First-principles data

WZnSr2O6 in P21/c, monoclinic, La on the Sr site by HSE (remark: further charges may be stable; The perfect crystal gains by a distortion that a defect or a carrier set off in another calculation, so it is probably unstable at 0 K, and these numbers are for the undistorted form) → transition level above valence band (+1/0) 3.92 eV, transition level below conduction band (+1/0) 0.66 eV
trirutile Ta2CrO6 in P42/mnm, tetragonal by r2SCAN+U → formation energy -2.9 eV/atom